Simulation summary

AuBiAs (P2_13, #198) by r2SCAN+SOC => formation energy per atom 0.02 eV/atom
MgPd2Si2 (Cmcm, #63) by DFT-PBEsol => formation energy per atom -0.58 eV/atom
HfPd9Si2 (P4/mmm, #123) by PET-MAD-S 1.6 (machine-learned potential) => formation energy per atom -0.57 eV/atom
Pt4GeSe5 (R-3m) by DFT-PBEsol => formation energy per atom -0.08 eV/atom